rev-vdW-DF2 run on SiI adspecies on the Si termination of tetragonal MoSi2(112) (remark: the surface itself rearranges; some starts fell apart, so it may be short-lived) finished: shortest bond from adsorbate Si to surface Si = 2.40 angstrom, nearest surface Mo distance from adsorbate Si = 2.66 angstrom, length of the Si–I bond in the adsorbed state = 2.50 angstrom
PBEsol on r2SCAN geometries run on Rh on Zr's site in amorphous Ni50Zr50, mean over sites (remark: not checked against measurements; a learned potential made the glass; only 2 sites gave a value) finished: substitution energy with bulk Rh and bulk Zr as reference states = -0.54 eV
rev-vdW-DF2 run on Mg substituting for one Mo atom 4.0 Å beneath the stepped Mo(321) surface finished: vertical offset of Mg above the highest atoms of the clean substrate = -4.01 angstrom, off-centre displacement of the magnesium atom = 0.01 angstrom, shortest Mg–Mo distance = 2.76 angstrom, Bader charge on Mg = 1.47 e, maximum relaxation distance of any host atom = 0.08 angstrom
r2SCAN-D4/SMD//B3LYP-D4 run on the aqueous cleavage of the Si-O bond of Si(CH3)3-OSi(CH3)3 by OH⁻, 3 further explicit waters, etchant at 1 mol/L, associative path (remark: this method missed its lab check) finished: activation free energy at 25 °C (largest rise from the reactants or any earlier minimum) = 88.6 kJ/mol, log10 of the pseudo-first-order Eyring rate constant per bond in s⁻¹ at 25 °C and 1 mol/L etchant = -2.7